First-principles data

We ran optB88-vdW//rev-vdW-DF2 on the conversion of adsorbed MoO2Cl2 and adsorbed boron into adsorbed MoO2Cl and adsorbed BCl on Mo(111) (remark: the same calculation in rev-vdW-DF2 missed its lab check; the barrier may be too low, as DFT didn't follow the whole path) and found that its energy barrier measured from the isolated adsorbed reactants is 0.84 eV.
We ran RPBE//r2SCAN+rVV10 on the reaction phenol → C6H5O* + H* (by C-H scission, with the H going to the surface's N) on bare TiN(100) (1.16 nm² cell) (remark: r2SCAN+rVV10 missed its lab check on barriers) and found that its activation barrier from the adsorbed state is 1.10 eV and its energy of the transition state with respect to the separated reactants is 1.45 eV.